DFT results

LDA gives NiAuS2 in No. 166 a density of states within about 0.2 eV of the Fermi energy of 0.599 states/eV per atom and a Fermi velocity averaged over the Fermi surface of 3.943 10⁵ m/s.